Calculated properties

Q: What does PBE give for a sheet of SnPtSe₃S?
A: The enthalpy of mixing from the two-dimensional end members SnPtS₄ and SnPtSe₄ of the same structure type is 11.33 meV atom⁻¹.

Task: estimate the PET-MAD-S 1.6 (machine-learned potential) result for a sheet of SnPtSeS₃.
Answer: enthalpy of mixing from the two-dimensional end members SnPtS₄ and SnPtSe₄ of the same structure type 9.619 meV atom⁻¹